- clean W(110), surface W atom (bonded to 10 W, and to N of the adsorbate; 0.1 Å above the adsorbate-free surface's top heavy atom; one of 4 alike) beside the adsorbed product of the step Ta(NMe2)5 → Ta(NMe2)4* + NMe2*, surface concentration Γ = 0.88 nm⁻²: r2SCAN ΔSCF on r2SCAN+rVV10 geometries (remark: its lab check passed, but had no case like this; the product may have lower forms) W 4f7/2 core-level binding energy (CLBE, Fermi-level reference, aligned to one measured peak) 31.28 eV, W 4f7/2 CLS relative to the substrate component -0.11 eV, W 4f7/2 initial-state shift vs. the substrate line -0.01 eV, W 4f7/2 core-level shift from the substrate line (final-state part only) -0.10 eV